First-principles data

formula  symmetry  system  theory  remark  result
(11-20)-oriented Li3N-type Na3N surface  -  6.6 Å slab  PBEsol  doubtful  density of states within about 0.2 eV of the Fermi energy 0.424 states/eV per atom
BaSrBi3Sb3  P-4m2  -  PBEsol  -  density of states within about 0.4 eV of the Fermi energy 0.571 states/eV per atom